Q: What does DD-PBE0 give for a Lu_Sc center in LiScAuAl (F-43m, no. 216) (1/8 substitution)?
A: The calculated max. energy gap near E_F is 0.509 eV and the calculated occupied-unoccupied gap is 0.509 eV.

Task: estimate the HSE06 result for a neutral Ti vacancy (5-fold site) in BaTi4O6 (P4/mmm) (33-atom cell).
Answer: density of states within about 0.4 eV of the Fermi energy 0.225 states/eV per atom

Task: estimate the r2SCAN+D3(BJ)+SOC result for PdGeBi(100) surface (C2/m, no. 12) (film 17.5 angstroms in thickness).
Answer: work function 4.2 eV

Q: What does HISS give for ordered Mg0.125Cd0.75Zn0.125Se (I-4m2, no. 119) (remark: doubtful)?
A: The calculated max. energy gap near E_F is 2.197 eV and the calculated occupied-unoccupied gap is 2.197 eV.